Calculated properties

compound  case  method  remark  result
transition state of the gas-phase protolysis Ni(CH2CHCH2)2 + CH3C(O)OH → Ni(CH2CHCH2)(CH3C(O)O) + CH3CHCH2  singlet path  ωB97X-D3(BJ)  -  magnitude of the imaginary frequency 1200 cm-1; Ni-H distance (additional bond between the two reactants) 1.89 Å; Ni-H Mayer bond order (additional bond between the two reactants) 0.16; total Hirshfeld charge on the first reactant's atoms 0.21 e
activated complex of the gas-phase ligand exchange Si(OCH3)4 + SiH3N(CH3)2 → Si(N(CH3)2)(OCH3)3 + SiH3OCH3  singlet path, step 1 of 2  ωB97X-D3(BJ)  -  magnitude of the imaginary frequency 45 cm-1; total Hirshfeld charge on the first reactant's atoms -0.08 e
transition state of the gas-phase reaction Ru(acac)2(CO) + C6H5OH → RuH(OC6H5)(acac)2(CO)  singlet path; second reactant: a molecular model of a phenolic hydroxyl; surface modeled: an oxidised carbon mask, or a resist; acac: acetylacetonate  ωB97X-D3(BJ)  -  magnitude of the imaginary frequency 245 cm-1; C-H distance (additional bond between the two reactants) 1.38 Å; C-H Mayer bond order (additional bond between the two reactants) 0.36; total Hirshfeld charge on the first reactant's atoms 0.36 e
transition state of the gas-phase protolysis WH2Cp2 + (CH3)3CNH2 → WH((CH3)3CNH)Cp2 + H2  singlet path  ωB97X-D3(BJ)  -  magnitude of the imaginary frequency 543 cm-1; W-H distance (additional bond between the two reactants) 2.50 Å; W-H Mayer bond order (additional bond between the two reactants) 0.14; total Hirshfeld charge on the first reactant's atoms -0.14 e
activated complex in the gas-phase reaction between MoO2Br2 and Si(NH2)4 yielding MoO2(NH2)Br and SiBr(NH2)3  singlet path; second reactant: a molecular model of an amino group; surface modeled: silicon nitride  ωB97X-V  another of the model's groups binds in the highest saddle, which may lie too low  magnitude of the imaginary frequency 57 cm-1; Mo-N distance (additional bond between the two reactants) 2.33 Å; Mo-N Mayer bond order (additional bond between the two reactants) 0.42; total Hirshfeld charge on the first reactant's atoms -0.19 e
transition state of the gas-phase silylation Ni(CH2CHCH2)Cp + SiHCl3 → Ni(SiCl3)Cp + CH3CHCH2  singlet path  ωB97X-D3(BJ)  -  magnitude of the imaginary frequency 748 cm-1; Ni-H distance (additional bond between the two reactants) 1.42 Å; Ni-H Mayer bond order (additional bond between the two reactants) 0.63; C-Si distance (additional bond between the two reactants) 2.93 Å; C-Si Mayer bond order (additional bond between the two reactants) 0.15; total Hirshfeld charge on the first reactant's atoms 0.10 e
transition state of the gas-phase protolysis TaH3Cp2 + CH3SH → TaH3(CH3S)Cp + CpH  singlet path  ωB97X-D3(BJ)  -  magnitude of the imaginary frequency 863 cm-1; total Hirshfeld charge on the first reactant's atoms 0.00 e
activated complex through which SiH2I2 and BCl3 exchange ligands in the gas phase to form SiHClI2 and BHCl2  singlet path  ωB97X-D3(BJ)  -  magnitude of the imaginary frequency 163 cm-1; Si-B distance (additional bond between the two reactants) 2.52 Å; Si-B Mayer bond order (additional bond between the two reactants) 0.12; total Hirshfeld charge on the first reactant's atoms 0.13 e
the first transition state in the aqueous cleavage of the In-O bond of In(OH)2(H2O)-OIn(OH)2(H2O) (a cluster model of In2O3) by H3PO4  3 further explicit waters, etchant at 1 mol/L, a path on which the metal first binds the new group; at this point: In-O forms  B3LYP-D4/C-PCM  -  magnitude of the imaginary frequency 70 cm-1
TS of the protolysis Rh(NH2)2F4(g) + NH3(g) → Rh(NH2)3F3(g) + HF(g)  quartet path  ωB97X-D3(BJ)  -  magnitude of the imaginary frequency 120 cm-1; total Hirshfeld charge on the first reactant's atoms -0.30 e; net spin population on the first reactant's atoms 2.07
activated complex through which GeH4 and Al(CH3)2Cl exchange ligands in the gas phase to form GeH3Cl and AlH(CH3)2  singlet path  ωB97X-D3(BJ)  -  magnitude of the imaginary frequency 232 cm-1; Ge-Al distance (additional bond between the two reactants) 3.04 Å; Ge-Al Mayer bond order (additional bond between the two reactants) 0.17; total Hirshfeld charge on the first reactant's atoms 0.05 e
second transition state in the aqueous cleavage of the Ti-N bond of Ti(OH)3-NH2 (a cluster model of the oxidised surface of a nitride of Ti) by HO2⁻ (keeping its O-O bond)  3 further explicit waters, etchant at 1 mol/L, a path on which the metal first binds the new group; at this point: Ti-N breaks  B3LYP-D4/C-PCM  -  magnitude of the imaginary frequency 109 cm-1